DFT results

## NaCuCl3 [P-1]
r²SCAN+rVV10 results
nearest-neighbour bond length d(Cu–Cl): 2.26 Å
nearest-neighbour bond length d(Na–Cl): 2.68 Å

## Sm3Au3Sb4 [I-43d]
r²SCAN+rVV10 results
electron occupation of the 5d subshell per samarium atom: 2.2
DOS-weighted average of E − E_VBM over occupied Sm 5d states: -2.55 eV
electron occupation of the 5d subshell per gold atom: 9.6
DOS-weighted average of E − E_VBM over occupied Au 5d states: -5.14 eV
electron occupation of the 5s subshell per antimony atom: 1.6
DOS-weighted average of E − E_VBM over occupied Sb 5s states: -9.17 eV

## ScInCrCl6 [C2]
r²SCAN+U+rVV10 results
CBM effective mass: 6.40 m₀

## Y3Mg3Pt2Au [P-62m]
r2SCAN meta-GGA results
remark: metallic, and in good metals electrons carry most of the heat
bulk-to-shear modulus ratio: 3.85
longitudinal speed of sound: 3.84 km/s
transverse wave speed cT: 1.68 km/s
average sound velocity: 1.90 km/s
Debye temp.: 203 K
amorphous limit of the lattice thermal conductivity: 0.52 W m⁻¹ K⁻¹